PBEsol gives ordered Mg0.2Cd0.6Zn0.2Te (Cm, no. 8) a ΔEf of -0.46 eV/atom.
r2SCAN+rVV10 predicts that ordered Ti0.5Zr0.5Ge (P-6m2, no. 187) (remark: doubtful: it includes the strain energy of another functional's geometry) has a ΔEf of -0.43 eV/atom.
MACE-MPA-0 (machine-learned potential) gives TiPtSi (Pnma) a ΔEf of -1.02 eV/atom.
r2SCAN gives Ge3C (P3m1, no. 156) a ΔEf of 0.57 eV/atom.